First-principles data

## Ag7Cu (Fmmm)
r2SCAN+D3(BJ)-ATM results
atomic volume: 16.4 Å³ per atom

## Br₆InNiV (P312)
PBEsol results
remark: not the ground state
elastic stiffness constant C13: 10.16 GPa
elastic stiffness constant C33: 13.83 GPa
elastic stiffness constant C44: 11.49 GPa
largest local magnetic moment (spin contribution): 2.011 μB
Voigt-Reuss-Hill Poisson ratio ν_VRH: 0.236
aggregate compressional wave velocity VP: 2.603 km/s